First-principles data

Crystal  Space group  System  Method  Remark  Result
orthorhombic Li2Ga  Cmcm  -1% [010] uniaxial strain  r2SCAN+SOC  -  N(E) within ~0.2 eV of E_F 0.212 states/eV per atom; total energy per atom referenced to zero strain 0.269 meV/atom; axial stress under uniaxial loading (tensile positive) -0.562 GPa
Y4AgCd  P4/mmm  -  LDA  -  N(E) within ~0.2 eV of E_F 1.623 states/eV per atom
tetragonal LaRu2GeP  I4mm  +1% isotropic strain within the (001) plane  PBEsol  -  N(E) within ~0.2 eV of E_F 0.433 states/eV per atom; total energy per atom referenced to zero strain 3.204 meV/atom; mean in-plane stress σ_∥ (positive = tensile) 3.053 GPa
In3NAs2  P3m1  +1.5% uniaxial strain along [0001]  r2SCAN  -  N(E) within ~0.2 eV of E_F 0.116 states/eV per atom; total energy per atom referenced to zero strain 1.842 meV/atom; axial stress under uniaxial loading (tensile positive) 1.669 GPa
tetragonal IrAgCu2  P4/mmm  -  r2SCAN+SOC  -  N(E) within ~0.2 eV of E_F 0.762 states/eV per atom; average electron speed at the Fermi level 3.654 10⁵ m/s
tetragonal V2TaIr  P42/mmc  -  vdW-DF-cx  -  N(E) within ~0.2 eV of E_F 0.721 states/eV per atom
tetragonal NbAlC  P4/nmm  -  TM  -  N(E) within ~0.2 eV of E_F 0.456 states/eV per atom
La2PdCuGe2  P-6m2  +2.4% uniaxial strain along [1-100]  r2SCAN  -  N(E) within ~0.2 eV of E_F 0.555 states/eV per atom; total energy per atom referenced to zero strain 4.567 meV/atom; axial stress under uniaxial loading (tensile positive) 2.529 GPa
IrCu3  I4/mmm  -  HSE06  -  N(E) within ~0.2 eV of E_F 0.257 states/eV per atom; average electron speed at the Fermi level 3.166 10⁵ m/s
tetragonal Ta4W3  I4/mmm  -  PBEsol  -  N(E) within ~0.2 eV of E_F 0.861 states/eV per atom; shear modulus (VRH average) 70.89 GPa; Young's modulus (Voigt–Reuss–Hill average) 194.4 GPa; elastic modulus C11 359.8 GPa; elastic modulus C12 201.7 GPa; elastic modulus C13 196.0 GPa
trigonal ZrNb3C2N2  P3m1  -  HSE06  -  N(E) within ~0.2 eV of E_F 0.470 states/eV per atom
hexagonal HfP2  P6/mmm  -  r2SCAN+SOC  -  N(E) within ~0.2 eV of E_F 0.566 states/eV per atom; average electron speed at the Fermi level 8.063 10⁵ m/s
ScCdPt4  F-43m  -  mBEEF  -  N(E) within ~0.2 eV of E_F 0.379 states/eV per atom
cubic Sr3AlO  Pm-3m  lattice parameters set to Sr3InO values  HSE06  -  N(E) within ~0.2 eV of E_F 0.742 states/eV per atom
CrB-type ZrSi  -  -  optPBE-vdW  -  N(E) within ~0.2 eV of E_F 0.285 states/eV per atom; average electron speed at the Fermi level 4.746 10⁵ m/s
ScCuIn  F-43m  -  HSE12s  -  N(E) within ~0.2 eV of E_F 0.855 states/eV per atom; average electron speed at the Fermi level 3.664 10⁵ m/s
trigonal Mg2Pd3Ga  P-3m1  lattice parameters set to Mg2Pd3Sn values  PBEsol+SOC  -  N(E) within ~0.2 eV of E_F 0.417 states/eV per atom
rhombohedral Tl2Ga2AlSb5  R3m  -  mTASK  -  N(E) within ~0.2 eV of E_F 0.025 states/eV per atom
cubic Mn3PdC  Pm-3m  -  HISS  not the ground state  N(E) within ~0.2 eV of E_F 0.279 states/eV per atom; spin polarization P close to the Fermi level -10.05 %; maximum local spin moment 3.982 μ_B
orthorhombic Pb3SiGe4  Amm2  -  vdW-DF-cx  -  N(E) within ~0.2 eV of E_F 0.203 states/eV per atom
monoclinic Ta4NbW  C2/m  +1.6% isotropic strain within the (010) plane  rev-vdW-DF2  -  N(E) within ~0.2 eV of E_F 1.186 states/eV per atom; total energy per atom referenced to zero strain 7.924 meV/atom; mean in-plane stress σ_∥ (positive = tensile) 4.262 GPa
tetragonal Nb3WMo4  P4/mmm  -  r2SCAN+rVV10  -  N(E) within ~0.2 eV of E_F 0.517 states/eV per atom
tetragonal Sc2NbGaC  P4/mmm  -  SCAN  -  N(E) within ~0.2 eV of E_F 0.573 states/eV per atom
tetragonal MoPd6Al  P4/mmm  -  r2SCAN  -  N(E) within ~0.2 eV of E_F 0.474 states/eV per atom; spin polarization P close to the Fermi level 56.58 %; maximum local spin moment 1.079 μ_B